Calculated properties

compound & space group & case & method & remark & result \\
\hline
MgO & No. 225 & O_{i} center, charge -2, atom: Mg with 7 O at 1.83 to 2.43 Å, 1.8 Å from the defect & PBEsol ΔSCF on r2SCAN geometries & such values missed their lab check, which had only other elements; the frozen core may make Mg's shifts 10 to 20% too large & E_B(Mg 2p) − E_B(Mg 2p, perfect crystal) -1.50 eV \\
alpha-quartz SiO2 & P3221 & Mg on Si's site next to P on Si's site, charge -1, atom: Mg with 4 O at 1.86 to 1.97 Å, part of the defect & PBEsol ΔSCF on r2SCAN geometries & such values missed their lab check, which had only other elements; the frozen core may make Mg's shifts 10 to 20% too large & ΔE_B(Mg 2p) relative to Mg_Si (q = -2) 1.27 eV \\